Computed values

With r2SCAN+rVV10, we obtain for a surface Ni atom (bonded to 4 Si, and to 2 C of the adsorbate; 0.2 Å above the adsorbate-free surface's top heavy atom) beside reacted Pt(MeCp)Me3 (split into C2H6Pt (on Ni and Si), C6H7 (on Ni and Si) and CH3 (on Si)) on bare, unpassivated NiSi(010) (space group No. 62, Pnma setting, b shortest) (coverage 0.89 per nm²) (remark: the thin slab distorts; the surface is metastable, as it has a lower form; other products may be lower) a length of the shortest nickel–silicon bond of 2.22 Å, a largest bonded Ni–Si distance of 2.35 Å, a shortest Ni–C bond length to the adsorbate of 2.22 Å and a longest Ni–C bond length to the adsorbate of 2.33 Å.